First-principles data

Crystal & Space group & System & Method & Remark & Result \\
\hline
Ag6NBr3 & Fm-3m & - & DFT (PBEsol) & doubtful & density of states N(E) averaged over approximately E$_{F}$ ± 0.2 eV 0.042 states/eV per atom \\
WVS2Te2 & - & sheet, +1.5% biaxial strain in its plane & DFT (PBEsol) & - & density of states N(E) averaged over approximately E$_{F}$ ± 0.2 eV 0.562 states/eV per atom; maximum site-projected spin moment 0.001 μB; E$_{strained}$ − E$_{unstrained}$ 5.009 meV atom⁻¹; mean normal membrane stress (tension positive) 1.789 N/m \\